DFT results

Co3Ni2Si5 [P4/mmm], (110) surface, 7.9 Å film | HSE | computed energy gap 0.00 eV